DFT-r2SCAN predicts that monoclinic intermetallic Cu2Au3 in C2/m has a real part of the dielectric constant at a wavelength of 633 nm of -9.1 and an imaginary part of the relative permittivity at 633 nm of 8.0.